the aqueous cleavage of the Si-O bond of Si(OSiH3)3-OSiH3 (a cluster model of SiO2) by H2F3⁻, 3 further explicit waters, etchant at 1 mol/L, associative path by B3LYP-D4/C-PCM (remark: this method missed its lab check) => Gibbs free energy rise ΔG (25 °C, between the two barrier-defining points of ωB97M-V) 69.7 kJ/mol
the aqueous cleavage of the Si-O bond of Si(OSiH3)3-OSiH3 (a cluster model of SiO2) by HF with HCl, 3 further explicit waters, etchant at 1 mol/L, its parts already together, associative path by B3LYP-D4/C-PCM (remark: this method missed its lab check) => Gibbs free energy rise ΔG (25 °C, between the two barrier-defining points of ωB97M-V) 78.9 kJ/mol
aqueous-phase hydrolysis of the In-As linkage by water in the In(OH)2(H2O)-AsH2 cluster representing InAs, hydrolyzed in pure water, 4 more waters included explicitly by B3LYP-D4/C-PCM (remark: this method missed its lab check; the metal has fewer neighbors than in many solids, so may react far more easily than its film; the metal may hold too few waters; ωB97M-V's barriers on metals are below measured ones) => Gibbs free energy rise ΔG (25 °C, between the two barrier-defining points of ωB97M-V) 98.3 kJ/mol